Calculated properties

AuNbTiHf in P4mm, #99
functional: r2SCAN
volume: 18 Å³/atom